According to rev-vdW-DF2, an ordered monolayer of the thiol C11H25NS (R-SH → RS* + ½ H2, R = 11-aminoundecyl) on clean Cu(111) (3.64 molecules per nm², 1 per cell) (remark: not checked against measurements) has a work function of the bare surface of 5.07 eV.